First-principles data

Rb2BiPaO6 in Fm-3m was studied in HSE, where its theoretical band-gap energy equals 2.9 eV. Li2CaAl in Fm-3m was studied in isotropic Eliashberg theory in PBEsol, where its superconducting T_c within the isotropic approximation to Eliashberg theory equals 1.7 K. Within r²SCAN, YZrCo2Ge4 in Immm is found to have a ρ of 7.38 g/cc, an energy above the lowest-energy combination of other phases of -31 meV per atom, an E_coh of 4.96 eV atom⁻¹ and an electronic density of states at the Fermi level N(E_F) of 0.40 per eV per atom. Within r²SCAN, Tl2PbMo2O8 in R-3m is found to have a conduction-band effective mass of 1.94 mₑ. Nowotny–Juza LiMgAs was studied in HSE, where its theoretical minimum direct energy gap equals 2.55 eV. La3LuO in Pm-3m was studied in r²SCAN, where its enthalpy of formation equals -1.2 eV atom⁻¹. graphite (C) in P6_3/mmc was studied in r²SCAN+rVV10, where its enthalpy of formation equals 0.0 eV atom⁻¹. In experiments on C (diamond, Fd-3m), the formation enthalpy is 1.85 kJ/mol (298 K, relative to graphite). Within r²SCAN, NaAlSeS in Pna2_1 is found to have a net magnetization of 0.0 Bohr magnetons per atom. Within the Bethe-Salpeter equation (on r²SCAN's bands, from G0W0's gap), Li3PO2S2 in Pca2_1 (gap: G0W0) is found to have a theoretical optical gap (first bright exciton, based on the G₀W₀ band gap) of 5.22 eV. Sr2MgP2 in Cmc21 was studied in r²SCAN+rVV10, where its ρ equals 3.26 g/cc, its energy above the lowest-energy combination of other phases equals -26 meV per atom and its E_coh equals 3.80 eV atom⁻¹. Within G0W0 with spin-orbit coupling, K2(OH)Br in P2_1/m is found to have a theoretical band-gap energy of 6.8 eV. TlScS2 in P-3m1 was studied in r²SCAN+rVV10, where its cell volume per atom equals 23 Å^3/atom. Within r²SCAN+D4, averaged at 300 K, AgNO3·H2O in C2 is found to have an average hole effective mass of 2.98 mₑ. MgPt3 in Pm-3m was studied in r²SCAN, where its ρ equals 16.70 g/cc, its energy above the lowest-energy combination of other phases equals -45 meV per atom, its E_coh equals 5.31 eV atom⁻¹ and its electronic density of states at the Fermi level N(E_F) equals 0.94 per eV per atom. PbAs2O6 in P-31m (temperature: 300, mass of: Pb, mass: 40.0) was studied in Boltzmann equation in r²SCAN, with Pb's mass set to 40, where its off-diagonal share of the phonon thermal conductivity at 300 K from r2SCAN Boltzmann transport with one atomic species assigned a different mass equals 3 %, its 4-phonon to total scattering rate ratio τ_4ph⁻¹/τ_tot⁻¹ for heat-carrying modes with one element's mass rescaled (phonon BTE, r2SCAN, 300 K) equals 9 % and its phonon mean free path at 50% cumulative lattice thermal conductivity at 300 K (BTE, r2SCAN, one element's mass changed) equals 32.2 nm. Zr2GeSiTe2 in P-4m2 was studied in r²SCAN+rVV10, where its cell volume per atom equals 23 Å^3/atom. Within r²SCAN, SrPtP in P-6m2 is found to have a r.m.s. velocity on the Fermi surface of 7.41 10⁵ m/s and a difference between the maximum and minimum plasma frequencies (r2SCAN) of 4.56 eV. Nb2PTe2 in P6_3/mmc was studied in r²SCAN+rVV10, from the Fermi surface, where its average plasma frequency equals 2.63 eV. Within GGA-PBEsol, Rh2BeH2 in I4/mmm is found to have an enthalpy of formation of -0.3 eV atom⁻¹. Within r²SCAN, Si2P3 in Imm2 is found to have a net magnetization of 0.0 Bohr magnetons per atom. Within r²SCAN+rVV10, AcSbTe in P4/nmm is found to have a ρ of 7.81 g/cc, an energy above the lowest-energy combination of other phases of 13 meV per atom, an E_coh of 4.53 eV atom⁻¹ and an electronic density of states at the Fermi level N(E_F) of 0.18 per eV per atom. Within r²SCAN+rVV10, Cd2SbP2I in C2/c is found to have a ρ of 5.48 g/cc, an energy above the lowest-energy combination of other phases of 14 meV per atom and an E_coh of 2.61 eV atom⁻¹. LiCa2Pd2 in Immm (compare: mixture) was studied in RPBE, where its volume calculated with the RPBE functional equals 22.88 Å^3/atom and its energy of formation E_f at the RPBE level equals -0.599 eV atom⁻¹. Within r²SCAN+U, Li2Ni2CoO5 in C2/m is found to have a ρ of 5.37 g/cc, an energy above the lowest-energy combination of other phases of 34 meV per atom and an electronic density of states at the Fermi level N(E_F) of 0.21 per eV per atom. Ba2Pd in Pa-3 was studied in r²SCAN, where its net magnetization equals 0.0 Bohr magnetons per atom. Mo2S in P4/nmm was studied in r²SCAN+rVV10, where its net magnetization equals 0.0 Bohr magnetons per atom. Within a fit to the RPA's screening (on r²SCAN's bands), RbCO2Cl in C2/m is found to have a screening parameter μ of 1.24 Å⁻¹. Within r²SCAN, Bi2Sb2Se3 in R-3m is found to have an enthalpy of formation of -0.3 eV atom⁻¹. NaReN3 in P1 was studied in GGA-PBEsol, where its cell volume per atom equals 14 Å^3/atom. HfGe in Cmcm was studied in phonons alone in r²SCAN, at 300 K, where its r2SCAN electron mean free path at 300 K equals 8.8 nm. Within phonons alone in PBEsol, at 300 K, MgPt2Cd in P4/mmm is found to have an electron MFP at 300 K of 32.8 nm. Within PBEsol, from the optical spectrum, SrCu2Ga in R-3m (wavelength: 555, thickness: 10) is found to have a free-carrier plasma frequency ω_p of 5.83 eV.